First-principles data

| Formula | Space group | Functional | Remark | Top optical phonon [cm⁻¹] |
|---|---|---|---|---|
| magnesium zinc rubidium fluoride MgZnRb2F6 | Fm-3m | PET-MAD-S 1.6 (machine-learned potential) | without LO-TO splitting | 477 |